Calculated properties

zinc-blende indium monophosphide [#216], cadmium–phosphorus complex (Cd_In–P_In), charge +1, atom: P with 4 P at 2.21 to 2.25 Å, part of the defect by r²SCAN ΔSCF (remark: such values missed their lab check, which had only other elements; one k-point can split like atoms by about 0.3 eV) -> EB(P 2p) − EB(P 2p, perfect crystal) 3.50 eV, P 2p initial-state CLS vs. defect-free bulk 3.34 eV, ΔEB(P 2p) due to final-state effects (vs. the pristine host) 0.16 eV
3C-gallium monophosphide, silicon–hydrogen complex (Si_Ga–H_i), charge 0, atom: P with 1 Si at 2.28 Å and 3 Ga at 2.37 to 2.38 Å, 2.3 Å from the defect by PBEsol ΔSCF on r²SCAN geometries (remark: such values missed their lab check, which had only other elements; one k-point can split like atoms by about 0.3 eV) -> EB(P 2p) − EB(P 2p, perfect crystal) 0.13 eV